First-principles data

monoclinic Ca1 La1 N4 in #5
functional: DFT (PBEsol)
density of states within about 0.4 eV of the Fermi energy: 0.447 states/eV per atom

Mn2Ga5 in P4/mbm, (100) surface, 4.3 Å film
functional: r2SCAN meta-GGA
net spin moment: 1.1 μ_B/atom

Ta3MoN4 in P2/m
functional: HISS
density of states within about 0.2 eV of the Fermi energy: 0.284 states/eV per atom

MgHf2Pd9 in P4/mmm, neutral Pd vacancy (site 3 of 4), 24-atom cell
functional: HSE06 hybrid DFT
density of states within about 0.4 eV of the Fermi energy: 0.243 states/eV per atom